Simulation summary

- As on Ga's site with added H near the interface of Al2O3 on cation-terminated In0.5Ga0.5As(001), 0.6 Å into the In0.5Ga0.5As from interface 1, the upper cation-terminated (001) face of In0.5Ga0.5As against Al2O3: TASK (remark: one site in one model; a metastable level in HSE06; the passivant doesn't stay bonded at the defect; the same calculation in HSE06 missed its lab check) transition level above valence band of In0.5Ga0.5As (+3/+2) 0.07 eV
- In_P near the interface of pseudomorphic In₀.₅Ga₀.₅As on InP(001), 2.1 Å into the InP from interface 1, at a site bonded to 4 In: r²SCAN (remark: one site in one model; one charge is only metastable; the same calculation in HSE06 missed its lab check) transition level above valence band of In0.5Ga0.5As (+2/+1) -0.27 eV, transition level above valence band of In0.5Ga0.5As (+1/0) -0.01 eV, transition level above valence band of In0.5Ga0.5As (0/-1) 0.28 eV, transition level above valence band of In0.5Ga0.5As (-1/-2) 0.70 eV